Calculated properties

1. In$_{4}$AgAu [P4/mmm, no. 123], (101) slab, 11.3 Å film: DFT (LDA) density of states within about 0.2 eV of the Fermi energy 0.481 states/eV per atom